Computed values

## C54 TiSi2 in Fddd, (101) surface
r2SCAN meta-GGA results
work function: 4.95 eV
measured: TiSi2 (Fddd): work function = 3.95 eV

## Pd6Al5 in Immm, interstitial O
revTPSS results
binding energy of one added O atom: 3.19 eV
volume that one added O atom takes up: 3.1 Å³
change of the cell's net moment with one O atom added: 0.00 μB

## monoclinic Sc3S4 in C2/m, No. 12, (31-1) slab
r2SCAN meta-GGA results
surface energy: 0.56 J/m²

## tetragonal Ir2Al3 in I4/mmm, No. 139, (110) slab
r2SCAN meta-GGA results
work function: 4.85 eV

## hexagonal Pt2Te in P63/mmc, No. 194
r2SCAN meta-GGA results
volume: 19.6 Å³ per atom

## monoclinic LaNi2B2 in C2/c, No. 15
r2SCAN meta-GGA results
shear modulus: 52 GPa
Young's modulus: 141 GPa

## tetragonal KLiS in P4/nmm, No. 129
r²SCAN+rVV10 results
net magnetic moment: 0.00 μB per atom

## tetragonal ZrIn15As16 in I-42m, No. 121
r²SCAN+rVV10 results
density: 5.53 g/cm³
energy above competing phases: 70 meV/atom
cohesive energy: 3.31 eV/atom
states at Fermi level: 0.10 per eV per atom

## monoclinic Sc2PtSi in P21/m, No. 11
r2SCAN meta-GGA results
net magnetic moment: 0.00 μB per atom

## tetragonal Ag2CdSiS4 in I-42m, No. 121
r²SCAN+rVV10 results
shear modulus: 15 GPa
Young's modulus: 43 GPa

## rhombohedral FeZrF6 in R-3, No. 148
r²SCAN+rVV10 results
volume: 13.8 Å³ per atom

## triclinic Ge3Si13 in P1, No. 1
G0W0@r²SCAN results
computed band gap by G0W0: 1.25 eV

## As2Se3 in C2/m
r2SCAN meta-GGA results
electronic permittivity by r2SCAN: 17.48
measured: As2Se3 (phase not stated): electronic permittivity = 10.5 (along a, 300 K)

## trigonal Mg4NiO4(OH)2 in P-3, No. 147
r²SCAN+U+rVV10 results
density: 3.75 g/cm³
energy above competing phases: 24 meV/atom

## KYTe2 in R-3m, (10-14) surface
r2SCAN meta-GGA results
surface energy: 0.31 J/m²

## orthorhombic HoNiGe3 in Cmmm, No. 65
r2SCAN meta-GGA results
formation energy: -0.60 eV per atom

## rhombohedral Cd2P2Se6 in R-3, No. 148
HSE06 hybrid DFT results
computed least direct gap: 2.43 eV

## tetragonal Ba2TiSi2O8 in P4bm, No. 100
HSE06 hybrid DFT results
computed least direct gap: 5.93 eV

## tetragonal YNiBiO in P4/nmm, No. 129
r2SCAN meta-GGA results
shear modulus: 21 GPa
Young's modulus: 57 GPa

## rhombohedral Ge4Sb2Te7 in R-3m, No. 166
r²SCAN+D4 results
net magnetic moment: 0.00 μB per atom

## triclinic NdIn3Al8Sb12 in P1, No. 1, no spin
HSEsol results
density: 4.94 g/cm³

## TbCu3Te3 in R-3
r²SCAN+rVV10 results
volume: 23.4 Å³ per atom

## cubic Na2BaGeO4 in P213, No. 198, (100) slab
r2SCAN meta-GGA results
remark: perhaps lowered by a distortion
surface energy: 0.54 J/m²

## LiNiBO3 in C2/c
r²SCAN+U results
volume: 9.3 Å³ per atom

## orthorhombic Ba4CaCu2O6(CO3) in Amm2, No. 38, (010) slab
r²SCAN+U+rVV10 results
surface energy: 1.01 J/m²

## cubic Ca2Ir in Fm-3m, No. 225
r2SCAN meta-GGA results
density: 5.68 g/cm³
energy above competing phases: 140 meV/atom
cohesive energy: 4.00 eV/atom
states at Fermi level: 0.90 per eV per atom

## orthorhombic Co4Ir3 in Immm, No. 71, isolated Ge impurity
r2SCAN meta-GGA results
heat of solution of Ge: -0.35 eV
heat of solution of Ge at saturation: 0.32 eV
change of volume by one atom of Ge: 0.3 Å³

## Sc2Ni2Sn in P4/mbm
r2SCAN meta-GGA results
shear modulus: 44 GPa
Young's modulus: 117 GPa

## triclinic CoSc7W12O48 in P1, No. 1
r2SCAN meta-GGA results
net magnetic moment: 0.00 μB per atom

## cubic TaNb6Sb in Pm-3, No. 200
GGA-PBEsol results
formation energy: -0.18 eV per atom

## orthorhombic Cu2SnTe3 in Imm2, No. 44, (011) slab
r²SCAN+rVV10 results
surface energy: 0.49 J/m²

## kesterite-type Ag2ZnGeSe4, neutral Se-site vacancy (VSe), Se-rich
r²SCAN+rVV10 results
formation energy: 1.92 eV